Calculated properties

r2SCAN gives Cu2VO5 (copper vanadium oxide) in #58 a largest on-site spin moment (sphere-integrated) of 0.50 μB and an energy of the lowest competing magnetic order relative to the lowest altermagnetic order of -43 meV per magnetic atom.
r2SCAN gives MnGeOS in P4/nmm a largest on-site spin moment (sphere-integrated) of 3.82 μB.
r2SCAN predicts that FeNiB2 (iron nickel boride) in #38 has a largest on-site spin moment (sphere-integrated) of 1.80 μB.
r2SCAN predicts that intermetallic Mn9Au31 in #83 has a largest on-site spin moment (sphere-integrated) of 4.32 μB.